Simulation summary

Within LDA, In (indium) in R-3m is found to have a density of states N(E) averaged over approximately EF ± 0.4 eV of 0.382 states/eV per atom. TiV2Mn in Immm was studied in PBEsol, where its density of states N(E) averaged over approximately EF ± 0.4 eV equals 1.028 states/eV per atom. L10 AgPd in P4/mmm (superlattice, 1/1 stacking) was studied in HSE06, where its density of states N(E) averaged over approximately EF ± 0.4 eV equals 0.303 states/eV per atom. Within LDA+U, Gd3ZrO in P-4m2 (-3% uniaxial strain along [001]) is found to have a density of states N(E) averaged over approximately EF ± 0.4 eV of 0.920 states/eV per atom and a maximum atom-resolved spin moment of 6.986 μB. Au4MnCu in P2/m was studied in r2SCAN, where its density of states N(E) averaged over approximately EF ± 0.4 eV equals 0.319 states/eV per atom, its spin polarization ratio near the Fermi energy equals -14.94 %, its frequency of the highest optical mode at Γ in the computed cell equals 215.2 cm-1 and its maximum atom-resolved spin moment equals 4.303 μB. Pt2Ni2GeSi in P4mm was studied in r2SCAN+rVV10, where its density of states N(E) averaged over approximately EF ± 0.4 eV equals 0.175 states/eV per atom. Within r2SCAN+D3(BJ), CuSnO3 (copper stannate) in Pmma is found to have a density of states N(E) averaged over approximately EF ± 0.4 eV of 0.219 states/eV per atom, a spin polarization ratio near the Fermi energy of -93.58 % and a maximum atom-resolved spin moment of 0.697 μB. Within r2SCAN, Ti3NbW2Al2 in I4mm is found to have a density of states N(E) averaged over approximately EF ± 0.4 eV of 0.565 states/eV per atom, a frequency of the highest optical mode at Γ in the computed cell of 344.8 cm-1 and a ΔE_mix vs. P4/mmm Ti2WAl and P4/mmm Nb2WAl of -16.94 meV atom⁻¹. V6Mo3Al2Zn in Immm was studied in vdW-DF-cx, where its density of states N(E) averaged over approximately EF ± 0.4 eV equals 1.022 states/eV per atom. Within BLYP, ScV3O6 in R3 is found to have a density of states N(E) averaged over approximately EF ± 0.4 eV of 0.622 states/eV per atom, a spin polarization ratio near the Fermi energy of 95.81 % and a maximum atom-resolved spin moment of 1.857 μB. BeCu2SnTe4 in I-42m was studied in LDA, where its density of states N(E) averaged over approximately EF ± 0.4 eV equals 0.232 states/eV per atom. Within LDA, Ca8SnGeP2 in I4/mmm is found to have a density of states N(E) averaged over approximately EF ± 0.4 eV of 0.395 states/eV per atom, a Hill-averaged shear modulus GH of 24.66 GPa, an E_VRH of 62.20 GPa, a frequency of the highest optical mode at Γ in the computed cell of 228.1 cm-1, a ΔE_mix vs. P4/mmm Ca4GeP and P4/mmm Ca4SnP of 2.715 meV atom⁻¹ and a Poisson's ratio (Voigt–Reuss–Hill average) of 0.261. Within LDA, FeIr3 in P4/mmm (under biaxial strain of +0.75% in the (001) plane) is found to have a density of states N(E) averaged over approximately EF ± 0.4 eV of 1.156 states/eV per atom and a maximum atom-resolved spin moment of 1.779 μB. Within OFR2, Ta2MoN3 in P-62c is found to have a density of states N(E) averaged over approximately EF ± 0.4 eV of 0.388 states/eV per atom. Sr2Ir2AlSi in P4mm was studied in PBEsol, where its density of states N(E) averaged over approximately EF ± 0.4 eV equals 0.482 states/eV per atom and its frequency of the highest optical mode at Γ in the computed cell equals 378.0 cm-1. CaY2Pt2Au in I4mm was studied in OFR2, where its density of states N(E) averaged over approximately EF ± 0.4 eV equals 0.546 states/eV per atom. Within r2SCAN, In4NSb3 in Pmm2 is found to have a density of states N(E) averaged over approximately EF ± 0.4 eV of 0.139 states/eV per atom and a frequency of the highest optical mode at Γ in the computed cell of 474.2 cm-1. Y6Si3Te2S in C2/m was studied in WC, where its density of states N(E) averaged over approximately EF ± 0.4 eV equals 0.319 states/eV per atom. MgMo2O4 in Fd-3m (at p = 12 GPa) was studied in PBEsol, where its density of states N(E) averaged over approximately EF ± 0.4 eV equals 0.430 states/eV per atom. Ga5AlPN5 in P3m1 was studied in HLE17, where its density of states N(E) averaged over approximately EF ± 0.4 eV equals 0.036 states/eV per atom. Within r2SCAN, TiMoGeC3 in P3m1 (+0.8% biaxial strain in the (0001) plane) is found to have a density of states N(E) averaged over approximately EF ± 0.4 eV of 0.172 states/eV per atom, an E_strained − E_unstrained of 1.929 meV atom⁻¹ and a half-trace of the in-plane stress tensor (compression negative) of 2.914 GPa. Al4N2PAs in I-42m was studied in LDA, where its density of states N(E) averaged over approximately EF ± 0.4 eV equals 0.166 states/eV per atom. HfNi2Si2 in Fmmm was studied in HSEsol, where its density of states N(E) averaged over approximately EF ± 0.4 eV equals 0.351 states/eV per atom. Within SCAN+rVV10, YRhPb in P4/nmm is found to have a density of states N(E) averaged over approximately EF ± 0.4 eV of 0.626 states/eV per atom.